First-principles data

r2SCAN meta-GGA run on TiAgB (titanium silver boride) [R3̄m, rhombohedral] finished: mean net atomic charge of Ti from Bader analysis = 1.34 e, mean net atomic charge of Ag from Bader analysis = -0.43 e, mean net atomic charge of B from Bader analysis = -0.91 e
r²SCAN+rVV10 run on K₂LiCrSe₄ (potassium lithium chromium selenide) [Fddd, orthorhombic] finished: mean net atomic charge of K from Bader analysis = 0.82 e, mean net atomic charge of Li from Bader analysis = 0.87 e, mean net atomic charge of Cr from Bader analysis = 1.15 e, mean net atomic charge of Se from Bader analysis = -0.92 e
r²SCAN+rVV10 run on Na₂TlOsBr₈ (sodium thallium osmium bromide) [P2/m, monoclinic] finished: mean net atomic charge of Na from Bader analysis = 0.86 e, mean net atomic charge of Tl from Bader analysis = 1.01 e, mean net atomic charge of Os from Bader analysis = 1.01 e, mean net atomic charge of Br from Bader analysis = -0.47 e
r2SCAN meta-GGA run on SrCu₂F₁₁ (strontium copper fluoride) [I4/mcm, tetragonal] finished: mean net atomic charge of Sr from Bader analysis = 1.79 e, mean net atomic charge of Cu from Bader analysis = 1.78 e, mean net atomic charge of F from Bader analysis = -0.49 e